Simulation summary

Formula  Symmetry  System  Functional  Remark  Result
Si2TiW  Pmc21, No. 26  biaxially strained by +3% in the (001) plane, cell otherwise fixed  GGA-PBEsol  -  avg. NN distance rNN 2.557 Å; minimum first-shell coordination distance d_min of Ti 2.566 Å; maximum distance from Ti to its first-shell neighbors 2.648 Å
SnSi3Ge4  P-4m2  -  optB88-vdW  doubtful: it includes the strain energy of another functional's geometry  ΔE relative to the I212121 configuration 6.748 meV per atom
Li2Ni2O6Se  C2/m, No. 12  -  PBE+U  -  magnetization M 0.0 μB/atom
Pb3HfZr2O9  P3m1  -  r²SCAN  -  atomic volume 15 Å³ per atom